First-principles data

Within DFT (r2SCAN), InGa4AlSb6 (P3m1) is found to have a lattice parameter along the a axis of 4.392 angstrom, a c-axis length of 21.53 angstrom, a theoretical density of 5.316 g/cm^3, a mean nearest-neighbour distance of 2.669 angstrom, a d_min(Sb–first shell) of 2.646 angstrom and a maximum distance from Sb to its first-shell neighbors of 2.825 angstrom.

PdPtAgGa (I4/mmm) was studied in DFT (r2SCAN), where its mean atomic volume equals 15.3 Å³/atom.

TaWGeSi3 (P4mm) (+1.6% biaxial strain in the (100) plane, other dimensions held) was studied in DFT-PBEsol (remark: without LO-TO splitting), where its highest Γ-point phonon frequency equals 363 1/cm.

C1 Hf1 N3 Zr3 (Amm2) was studied in DFT (LDA), where its mean atomic volume equals 11.8 Å³/atom.

Within DFT-PBEsol, Al8 P5 Sb3 (Pm) ((010) biaxial strain, ε = +2.25%) is found to have a mean atomic volume of 24.1 Å³/atom.

Within DFT-PBEsol, BaAg2HfSe3S (P1) is found to have a n∞ (orientational average) of 2.775.

La5 O12 Ta2 (C2/m) was studied in DFT (r2SCAN), where its lattice parameter along the a axis equals 13.01 angstrom, its b lattice parameter equals 6.097 angstrom, its c-axis length equals 7.835 angstrom, its theoretical density equals 6.989 g/cm^3, its mean nearest-neighbour distance equals 2.203 angstrom and its interaxial angle β in the conventional cell equals 107.3 degrees.

Within hybrid DFT (HSE06), Ag2 Al2 Cu1 Ir1 (F222) is found to have a frequency of the lowest Γ-point optical mode (negative values denote imaginary frequencies) of 45.39 1/cm.